initially bare 4H-SiC(11-20), after adsorbing 0.9 HF per nm², 1.07 nm² cell | r²SCAN+rVV10 (remark: from a provisional projection) | mean ICOHP per F–Si bond, added F with 1 Si neighbours: -8.75 eV | mean ICOBI per F–Si bond, added F with 1 Si neighbours: 0.67
rearranged bare β-Si3N4(0001) after HF adsorption to a coverage of 4.7 nm⁻², in-plane supercell area: 1.50 nm2 | r²SCAN+rVV10 (remark: a rebuilt layer, which a real surface needn't reach; from a provisional projection) | mean ICOHP per F–Si bond, added F with 1 Si neighbours: -8.88 eV | mean ICOBI per F–Si bond, added F with 1 Si neighbours: 0.66